1. monoclinic TiCu3Au (Cm): LDA formation energy -0.19 eV per atom
2. Tl2PdAs2Se5 (P-1): r²SCAN+rVV10 formation energy -0.26 eV per atom
3. trigonal KLi2YP2 (P-3m1): r²SCAN+rVV10 formation energy -1.06 eV per atom
4. La3VO7 (Cm): r2SCAN formation energy -3.38 eV per atom
5. HgZnTe2 (I-42d): r²SCAN+rVV10 formation energy -0.34 eV per atom
6. AlMoF6 (R-3): r²SCAN+U+rVV10 formation energy -3.34 eV per atom
7. Tl4TiO4 (Pnma): r²SCAN+rVV10 formation energy -1.58 eV per atom
8. Sr2Rh5B4 (Fmmm): r2SCAN formation energy -0.64 eV per atom
9. Sn3Ge5Si2O20 (P2): r2SCAN formation energy -2.00 eV per atom
10. LuScAl2O6 (Pmn21): r2SCAN formation energy -3.58 eV per atom
11. trigonal MgBe2V2O8 (P-3): r2SCAN formation energy -2.76 eV per atom
12. tetragonal Sc9CO8 (I4/mmm): PBEsol formation energy -2.86 eV per atom
13. rhombohedral K3C4S (R-3m): r²SCAN+rVV10 formation energy -0.47 eV per atom
14. monoclinic TaOI3 (P21/m): r²SCAN+rVV10 formation energy -1.22 eV per atom
15. Ru2WO6 (Pna21): r²SCAN+U formation energy -1.57 eV per atom
16. tetragonal Zn4SbAsI2 (I-42m): r²SCAN+rVV10 formation energy -0.30 eV per atom
17. Hf2TiO6 (Pbcn): r2SCAN formation energy -3.65 eV per atom
18. cubic Th3P4 (I-43d): r²SCAN+rVV10 formation energy -1.64 eV per atom [lab value: formation enthalpy -273 kcal/mol (single crystal, 298 K)]
19. Sc2TcCu (P4/mmm): r2SCAN formation energy -0.25 eV per atom
20. Ti2TcRu (Fm-3m): r2SCAN formation energy -0.70 eV per atom
21. trigonal Re3CoO (P-3m1): r2SCAN formation energy -0.38 eV per atom
22. trigonal Ga6W11Te5Se6S17 (P3): r²SCAN+rVV10 formation energy -0.68 eV per atom
23. trigonal InAl2BiSb2 (P3m1): r²SCAN+rVV10 formation energy -0.13 eV per atom
24. trigonal ThFe2P2 (P3221): r2SCAN formation energy -0.81 eV per atom